DFT results

one Nb atom on suspended single-layer 1H-TaS2 with one O substituting for S on the upper side, relaxed adsorption geometry, approach from above, periodic sheet of 48 atoms by rev-vdW-DF2 → φ on the metal-atom side 5.36 eV
S/Al(111) with 4.8 S atoms nm⁻² adsorbed on the originally clean surface, surface area of 0.83 nm² per cell by r2SCAN+rVV10 (remark: this method missed its lab check on level shifts) → surface work function 4.73 eV, ΔΦ relative to the unmodified surface 0.54 eV
adsorbate layer of SiH on NiSi2(111) with Si termination, in-plane cell area 1.15 nm² by rev-vdW-DF2 (remark: the surface itself rearranges; at best metastable in rev-vdW-DF2) → WF at 12.2 per nm² 4.20 eV, average Bader charge per adsorbate at a coverage of 12.2 nm⁻² 0.06 e
clean Mo(110) surface, inhibitor layer of CF3COOH (bound by CF3COOH → C2OF3* + O* + ½ H2), surface cell area 1.54 nm², 0.7 molecules nm⁻² by r2SCAN+rVV10 (remark: the first product reacted further) → work function (WF) 4.98 eV